formula & space group & case & functional & remark & result \\
\hline
Ruddlesden-Popper Ca3Zr2O7 & - & (001) film at +2% biaxial strain, space group Cmc21, the ideal Ruddlesden-Popper cell's axes a ≤ b & r2SCAN+rVV10 & this method missed its lab check; r2SCAN+rVV10 missed a lab check of how strain shifts anatase's soft mode & soft phonon frequency for polarization along a 180 cm⁻¹; soft-mode frequency ω$_s$ in the b direction 180 cm⁻¹; wavenumber of the soft transverse optical phonon polarised along c 90 cm⁻¹; fraction of the a-axis ionic permittivity due to the soft mode 0.19; Δε$_{soft}$/ε$_{ion}$ along b 0.19; soft-mode fraction of the ionic dielectric constant along c 0.15 \\
diamond-cubic Ge & Fd-3m & Ni on Ge's site & DD-RSH-CAM & - & nearest-neighbour Ni–Ge distance, charge state 0 2.40 Å; off-center displacement of Ni (charge state 0) 0.22 Å; nearest-neighbour Ni–Ge distance, charge state -1 2.38 Å; off-center displacement of Ni (charge state -1) 0.13 Å; nearest-neighbour Ni–Ge distance, charge state -2 2.39 Å; off-center displacement of Ni (charge state -2) 0.11 Å \\
Al3V & I4/mmm & Al on V's site paired with one V vacancy, D022 structure & r2SCAN + transition-state theory with r2SCAN vibrations & this method missed its lab check on diffusion in compounds; uses lower magnetic states in which it wasn't relaxed & log10 D$_{defect}$ (cm²/s) at 300 °C, in-plane (⊥ c) -36.0 \\
elemental silicon-I & - & Nb interstitial defect (Nb$_{\mathrm{i}}$), charge +2, spin 3/2, about Td symmetry, nucleus: Si with 4 Si at 2.35 to 2.36 Å, 5.96 Å from the atom with the most spin, mean of 12 alike & DD-PBE0 on HSE06 geometries & sensitive to the k-mesh; the isotropic part lacks core polarization & isotropic ²⁹Si hyperfine parameter A$_{iso}$ -1.96 MHz; anisotropic part b of the silicon-29 hyperfine interaction (where A∥ = a + 2b) -0.40 MHz \\